Simulation summary

Formula  Symmetry  Case  Functional  Result
tetragonal AsIn₅N₂P₂ (100) surface  I4̄m2  film 5.9 angstroms in thickness  LDA  ionization potential (IP) 4.97 eV
monoclinic ordered Li₀.₅Na₀.₅AgO  C2/c  Pb incorporated on the Li sublattice (Pb_{Li}), 1 in every 4 substituted  GGA-PBE  energy of substitution 2.62 eV
NaLiNb2O6  R3  -  GGA-PBEsol  theoretical electronic band gap 3.13 eV
monoclinic ordered Sc₀.₆In₀.₂Al₀.₂N  Cm  -  GGA-PBEsol  volume 10.9 Å^3/atom